crystal & space group & system & functional & density of states within about 0.4 eV of the Fermi energy [states/eV per atom] \\
\hline
tetragonal Mo2NbTa3 & P4/mmm & - & HSE06 & 0.835 \\
tetragonal C4Hf4Nb & I4/m & neutral Ne_{i}, 36 atoms per supercell & GGA-PBEsol & 0.360 \\